Calculated properties

Formula  System  Theory  Remark  Result
CCO(ads) on Mo(321)  -  rev-vdW-DF2  -  net atoms-in-molecules (AIM) charge of the adsorbate -1.71 e; adsorption-induced work function shift Δφ for a surface area of 1.11 nm² per adsorbate 0.21 eV; highest harmonic wavenumber of the adsorbate 1279 cm⁻¹
otherwise H-covered Ge(001)-2×1, with its top layer of Si  band of the bend of H bonded to two Si (mixed with the bend of SiH bonded to two Ge; the higher in wavenumber of 2 such; one mode per cell) at the reacting site after the step Cl* + H* → HCl(g) (with both atoms from the first of two neighbouring top atoms that aren't dimerised (SiH-Cl and SiH-H); each site atom also has an outer H), supercell cross-section 2.6 nm²  DFT (PBEsol)  not checked against measurements; the product may have lower forms  per-cell infrared absorption intensity for light polarized normal to the surface 1.3 km/mol